First-principles data

| Crystal | Symmetry | Method | Remark | Energy relative to the ordered P63 structure [meV per atom] |
|---|---|---|---|---|
| GeSiO$_4$ | P312 | rigid-ion Morse (force field) | doubtful | -1.059 |